InGaZnO$_{4}$ in the amorphous phase, O atom (neighbours Zn at 1.89 Å (which has 4 O), Zn at 2.03 Å (4 O), Zn at 2.04 Å (3 O), In at 2.45 Å (6 O); 2.59 Å from the defect) at an O vacancy (charge 0; the missing O was bonded to 1 In and 3 Zn; nearest metals Zn at 1.6 Å, Zn at 1.8 Å, In at 1.9 Å, Zn at 2.5 Å and Ga at 3.3 Å)
functional: LAK on r2SCAN geometries
remark: such values missed their lab check; a learned potential made the glass
¹⁷O QCC (C_Q): -1.94 MHz
asymmetry parameter of the nuclear quadrupole interaction: 0.79